Computed values

Task: estimate the LAK on r²SCAN geometries result for an O atom (bonded to 3 In and 1 Zn; 2.97 Å from the defect) at an O vacancy holding one H (charge -1; as H on metal; the missing O was bonded to 2 In and 2 Zn; nearest metals In at 1.7 Å, Zn at 1.9 Å, Zn at 2.0 Å, Zn at 2.6 Å and Zn at 3.3 Å) in a-InGaZnO (In:Ga:Zn = 1:1:2) (remark: such values missed their lab check; a learned potential made the glass; it may ionize in a larger cell; metals trap two of the electrons, and in HSE06 such forms are almost never as stable as charge +1; includes a lasting rearrangement of the glass).
Answer: nuclear quadrupole coupling constant C_Q of ¹⁷O -1.95 MHz